DFT results

When Cr4CN3 in Cmmm is calculated with DFT (PBEsol), the calculated band-gap energy is 0.00 eV.
When BiAlO3 in R3m, No. 160 (at 7.5 GPa) is calculated with PBEsol+D3(BJ), the calculated lowest direct bandgap is 2.632 eV.
We ran optB88-vdW on an isolated sheet of NbMoSe4 and found that its WF is 5.72 eV.
We ran RPBE on MgMnO3 in I4/mcm and found that its magnetization M is 0.00 μB per atom.